Al6As4BSb3 [C2/m] | PET-MAD-S 1.6 (machine-learned potential) | cell volume per atom 19.8 Å³ per atom
AsBr2CaClPb2 [P4/mmm] | LAK | DOS near E_F (about ±0.2 eV) 0.053 states/eV per atom
rock-salt cadmium monosulfide [Fm-3m], +3% uniaxial strain along [001] | DFT-HSE06 | crystal density 5.838 g cm⁻³ | ⟨d_NN⟩ 2.705 Å | shortest S–neighbor distance in the first coordination shell 2.705 Å | maximum first-shell S–neighbour separation r_max 2.808 Å | strain averaged over the two transverse directions -0.798 % [experiment: unstrained CdS (phase not stated): density 4.82 g/cm³ (single crystal, hexagonal, class 6mm)]
HfRh2Zn [Fm-3m] | PBEsol+DMFT | largest long-lived d-shell local moment in the paramagnetic state 0.000 μ_B | instantaneous d-shell moment (maximum over sites) 1.157 μ_B | mass enhancement m*/m 1.040
ordered PbSe0.5S1.5 [Pm] | DFT-PBEsol (remark: doubtful: the cell and its end members may not have kept one structure) | ΔE_mix vs. Pnnm PbSe2 and Pnnm PbS2 -3.991 meV per atom
C2PSiW4 [P-6m2] | PET-OMAD-S (machine-learned potential) | polycrystalline shear modulus in the Voigt-Reuss-Hill approximation 81.65 GPa | Young's modulus (Voigt–Reuss–Hill average) 219.3 GPa | elastic tensor component C11 293.4 GPa | elastic tensor component C12 150.1 GPa | elastic tensor component C13 246.8 GPa | elastic tensor component C33 368.7 GPa
BaGa [R-3m] | PET-OMat-S (machine-learned potential) | cell volume per atom 40.2 Å³ per atom
V4As2CN [P-3m1], on the lattice of V4Au2CN | DFT-HSE06 | calculated band gap E_g 0.00 eV
CNTi2W2 [I-4m2] | SevenNet-l3i5 (machine-learned potential) | bulk modulus K 194 GPa
Rb2CaMgAs2 [P-4m2] | PET-OMat-S (machine-learned potential) | polycrystalline shear modulus in the Voigt-Reuss-Hill approximation 13.95 GPa | Young's modulus (Voigt–Reuss–Hill average) 34.47 GPa | elastic tensor component C11 50.31 GPa | elastic tensor component C12 9.22 GPa | elastic tensor component C13 11.68 GPa | elastic tensor component C33 32.64 GPa
O6PdSr2Te [C2/m] | PET-OMAD-S (machine-learned potential) | cell volume per atom 14.0 Å³ per atom
AuMgZn2 [P4/mmm] | DFT-r2SCAN | resistivity ρ at 300 K 6.7 μΩ cm
chalcostibite CuSbS2 [Pnma], -1.6% biaxial strain in the (001) plane | DD-r²SCANH | calculated E_g^dir 1.686 eV [experiment: unstrained CuSbS2 (Pnma): smallest direct gap 1.6 eV (300 K, optical absorption)]
Ba2Ga2O5 [Imma] | DFT-r2SCAN | cell volume per atom 14.4 Å³ per atom
Br2Cl2Cs2Ge [I4/mmm] | DFT-r2SCAN | lowest ω_opt(Γ) (< 0 if imaginary) -163.2 cm-1
Co2MgNb [P4/mmm], on the lattice of MgNbPt2 | DFT-r2SCAN (remark: doubtful) | Fermi velocity averaged over the Fermi surface 3.193 10⁵ m/s